Simulation summary

the reaction MoH2Cp2* + H* → MoH2(Cp)* + CpH* on Mo(321) precovered with 10.8 H per nm² (slab cell with a surface area of 1.67 nm²) was studied in optB88-vdW//rev-vdW-DF2 (remark: the same calculation in rev-vdW-DF2 missed its lab check on clean surfaces' barriers; a lower path, on which other bonds change too, may exist; only an estimate, as no saddle converged; the clean surface's cell may differ in width; the clean surface's value is doubtful), where its energy of the transition state less that on the clean surface, both relative to the gas equals 2.22 eV. the reaction CH3OH* → CH3* + OH* on Ir(111) precovered with 1.9 hfac per nm² (1.61 nm² cell, hfac: hexafluoroacetylacetonate) was studied in RPBE//rev-vdW-DF2 (remark: the clean surface's cell may differ in width), where its energy of the transition state less that on the clean surface, both relative to the gas equals 0.35 eV. the reaction Rh(acac)(cod)* → Rh(cyclo[CH2CH2CHCHCH2CHCHCH])(acac)* + H* on Rh(211) precovered with 11.2 B per nm² (1.78 nm² cell, acac: acetylacetonate, cod: 1,5-cyclooctadiene) was studied in r²SCAN+rVV10//rev-vdW-DF2 (remark: the same calculation in rev-vdW-DF2 missed its lab check on clean surfaces' barriers; the barrier may be far too high, as the path may not begin at the reactant's lowest pose; the clean surface was searched harder than the layer; the slab's lower magnetic state isn't used; it binds differently on the clean surface), where its energy of the transition state less that on the clean surface, both relative to the gas equals 1.21 eV. the reaction Ti(N(CH3)2)2Cl2* → Ti(CH3NCH2)(N(CH3)2)Cl2* + H* on Al-terminated γ-TiAl(110) precovered with 7.3 Cl per nm² (slab cell with a surface area of 1.37 nm²) was studied in optB88-vdW//rev-vdW-DF2 (remark: the same calculation in rev-vdW-DF2 missed its lab check on clean surfaces' barriers; the layer has a lower arrangement that the search missed; the barrier may be too high, as the path starts above the reactants' lowest state; the surface itself rearranges; counts from the reactant's rearranged layer; the top may be too high, as its layer is in a higher form than the reactant's; the search may have missed a lower arrangement of the layer; may include a further rebuilding of the surface; the layer is metastable; the barrier may be too low, as DFT didn't follow the whole path; it binds differently on the clean surface), where its energy of the transition state less that on the clean surface, both relative to the gas equals 0.99 eV. Within rev-vdW-DF2, the reaction Pt(CH3)2(CO)2* → Pt(CH3)2(CO)* + CO* on Si-terminated PtSi(011) (axes b < a < c) precovered with 5.7 Cl per nm² (1.58 nm² cell) (remark: this method missed its lab check on clean surfaces' barriers; it binds differently on the clean surface) is found to have an energy of the transition state less that on the clean surface, both relative to the gas of 1.70 eV. the reaction SiH2Cl2* → SiHCl2* + H* on Si-terminated CoSi2(111) precovered with 3.4 acac per nm² (1.49 nm² cell, acac: acetylacetonate) was studied in rev-vdW-DF2 (remark: this method missed its lab check on clean surfaces' barriers; the layer has a lower arrangement that the search missed; the surface itself rearranges; counts from the reactant's rearranged layer; the top may be too high, as its layer is in a higher form than the reactant's; the clean surface's cell may differ in width; the clean surface's value is doubtful), where its energy of the transition state less that on the clean surface, both relative to the gas equals 0.79 eV. Ni(CH$_{2}$CHCH$_{2}$)$_{2}$(ads) → Ni(CH$_{2}$CHCH$_{2}$)(CH$_{2}$CCH$_{2}$)(ads) + H(ads) on Ni-terminated δ-Ni$_{2}$Si(100) (axes b < a < c), I-precovered at 4.8 nm⁻² (slab cell with a surface area of 1.05 nm²) was studied in RPBE//rev-vdW-DF2 (remark: the barrier may be too high, as the path starts above the reactants' lowest state; the layer rearranges into a higher form than its reference, and a lower one may exist; it binds differently on the clean surface), where its energy of the transition state less that on the clean surface, both relative to the gas equals 3.45 eV. Within RPBE//rev-vdW-DF2, Ru(acac)2(CO)$_{2}$(ads) → Ru(CH$_{3}$C(O)CHC(CH$_{2}$)O)(acac)(CO)$_{2}$(ads) + H(ads) on B-precovered Ru(10$\bar{1}$5) (10.6 B/nm²) (1.69 nm² cell, acac: acetylacetonate) (remark: the search may have missed a lower arrangement of the layer; the clean surface was searched harder than the layer; it binds differently on the clean surface) is found to have an energy of the transition state less that on the clean surface, both relative to the gas of -0.14 eV.